Compound  System  Theory  Remark  Electron work function [eV]
ReMoS₂Te₂  sheet  PBE+rVV10L  doubtful  3.73
molybdenum telluride (MoTe₂)  sheet, -0.75% uniaxial strain in its plane, at right angles to a shortest lattice vector  GGA-PBEsol  -  4.56
niobium selenide (NbSe₂)  sheet, on the lattice of MoSe2  GGA-PBEsol  -  5.42
palladium titanium molybdenum selenide (PdTiMoSe₆)  sheet, -2.4% biaxial strain in its plane  GGA-PBE  doubtful  5.04
niobium molybdenum sulfide (NbMoS₄)  sheet  GGA-PBEsol  -  6.05
tungsten telluride (WTe₂)  sheet  AM05  doubtful  3.84
AsNbSe₄  sheet  r²SCAN  doubtful  5.35
TiSSe  sheet  DFT-LDA  -  5.73
tungsten sulfide (WS₂)  sheet, +1.5% uniaxial strain along a shortest lattice vector  rSCAN  -  5.96
molybdenum vanadium telluride (MoVTe₄)  sheet  WC  -  4.93
tantalum tungsten telluride (TaWTe₄)  sheet  GGA-PBE  -  4.89
tungsten molybdenum rhenium sulfide (WMoReS₆)  sheet, +1.2% uniaxial strain in its plane, at right angles to a shortest lattice vector  r²SCAN  -  4.42
ruthenium iron chloride (RuFeCl₆)  sheet  RPBE  doubtful  6.02
Sn₄Se₃STe₄  sheet, +2% biaxial strain in its plane  BLYP  doubtful  5.43
C  sheet, -1.5% biaxial strain in its plane  rVV10  doubtful  4.16
tin indium telluride (SnIn₂Te₄)  sheet  revPBE  -  4.86
titanium vanadium telluride (TiVTe₄)  sheet  GGA-PBEsol  -  4.77
WReS4  sheet  GGA-PBEsol  -  4.36
VWSSe₃  sheet  GGA-PBEsol  doubtful  5.33
titanium tin telluride (TiSnTe₄)  sheet  GGA-PBE  -  5.21
nickel oxide (NiO)  sheet  GGA-PBE  -  4.93
GeIn₂S₂Te₂  sheet, on the lattice of GeBi2S2Te2  rSCAN  doubtful  5.53
Bi₂CrS₂Te₂  sheet, +1.5% biaxial strain in its plane  GGA-PBEsol  doubtful  4.17
tungsten selenide (W₃Se₄)  sheet  SCAN  -  4.59
Zr₂SSe₃  sheet, on the lattice of Mo2SSe3  r²SCAN  -  5.46
WMo3SeTe7  sheet, +1.5% biaxial strain in its plane  RPBE  doubtful  4.40
HfTiS2Se2  sheet, +1% uniaxial strain along a shortest lattice vector  GGA-PBEsol  doubtful  5.45
HfWS₃Se  sheet  GGA-PBE  doubtful  5.99
In₄S₃Te₃  sheet  GGA-PBE  -  5.31
HfNbS4  sheet, -1% biaxial strain in its plane  r²SCAN  -  5.45
NiC2N2S2  sheet  DFT-LDA  -  5.22
HfSTe  sheet, +2.4% biaxial strain in its plane  LDA+SOC  -  4.89